Calculated properties

Compound, Symmetry, Functional, Remark, Result
Cs2CrO4, "C2/m, no. 12", DFT (r2SCAN), the crystal is unstable, O2 release energy 5.29 eV per molecule
Li4GeO4, "Cmcm, no. 63", DFT (r2SCAN), -, O2 release energy 7.44 eV per molecule; weight fraction released as O2 in the first step 19.5 %
Rb4RhO4, I4/m, DFT (r2SCAN), -, O2 release energy 4.73 eV per molecule; weight fraction released as O2 in the first step 4.7 %
cubic double perovskite Ba2MgOsO6, -, DFT (r2SCAN), -, O2 release energy 5.10 eV per molecule; weight fraction released as O2 in the first step 8.2 %
RaNd2FeO5, I4/mcm, r2SCAN+U, the crystal is unstable, O2 release energy 6.39 eV per molecule
double perovskite Ba2GdTaO6, "I4/m, no. 87", DFT (r2SCAN), -, O2 release energy 11.04 eV per molecule; weight fraction released as O2 in the first step 9.0 %
LiTlO2, I-42d, "a search for the first decomposition (r2SCAN), in part estimated by learned potentials", the crystal is unstable, O2 release energy 1.49 eV per molecule
double perovskite Ba2ScTaO6, Fm-3m, DFT (r2SCAN), -, O2 release energy 11.15 eV per molecule; weight fraction released as O2 in the first step 8.0 %
Ba2NdFeO5, Ima2, r2SCAN+U, the crystal is unstable, O2 release energy 6.17 eV per molecule
ordered Rb0.5K0.5O, "P-62m, no. 189", DFT (r2SCAN), the crystal is unstable, O2 release energy 2.14 eV per molecule